Calculated properties

Compound & Space group & Method & Result \\
\hline
LiCuGa2Se4 & I-42m & DFT-PBEsol & incompressibility 55 GPa \\
CaAgF4 & I4/mcm & r2SCAN+SOC & atomic volume 13.7 Å³ per atom \\